Computed values

| compound | method | remark | result |
|---|---|---|---|
| P4/nmm BaZrN2(001) on R3m BaTiO3(11-20) | r2SCAN+rVV10 with HSE06 band edges | - | valence offset (film less substrate) 3.11 eV; conduction offset (film less substrate) 1.43 eV |
| NbRuSb(110) [F-43m]/InGaSb2(100) [P-4m2] [zincblende (110)] heterojunction | r2SCAN+rVV10 with HSE06 band edges | - | valence offset (film less substrate) -0.17 eV; conduction offset (film less substrate) 0.72 eV |
| Bi4Ge3O12(110) [I-43d]/LaAlO3(11-20) [R-3c] heterojunction | r2SCAN+rVV10 with HSE06 band edges | - | valence offset (film less substrate) -0.92 eV |
| Pm-3m RbHgF3(110) on P42/mnm MgF2(110) | r2SCAN+rVV10 with HSE06 band edges | - | valence offset (film less substrate) 3.20 eV; conduction offset (film less substrate) -4.21 eV |
| R-3m RbSmSe2(10-14) on P-4m2 InGaAs2(100) [zincblende (110)] | r2SCAN+rVV10 with HSE06 band edges | 4f levels left out | valence offset (film less substrate) -0.80 eV; conduction offset (film less substrate) 1.16 eV |
| PdF4(100) [Fdd2]/AgLaOS(001) [P4/nmm] heterojunction | r2SCAN+rVV10 with HSE06 band edges | - | valence offset (film less substrate) -1.53 eV; conduction offset (film less substrate) -0.97 eV |
| CaSe(100) [Fm-3m]/MgF2(100) [P4_2/mnm] heterojunction | r2SCAN+rVV10 with HSE06 band edges | - | valence offset (film less substrate) 6.18 eV; conduction offset (film less substrate) -0.61 eV |
| BN(110) [F-43m]/Sr2PdO3(001) [Immm] heterojunction | r2SCAN+rVV10 with HSE06 band edges | - | valence offset (film less substrate) 0.02 eV; conduction offset (film less substrate) 3.78 eV |